Task: estimate the OFR2 result for neutral interstitial indium in ordered Hf2In0.5Ga0.5 (P4/mcc, no. 124) (24-atom cell).
Answer: electronic density of states near the Fermi level (within about 0.4 eV) 0.779 states/eV per atom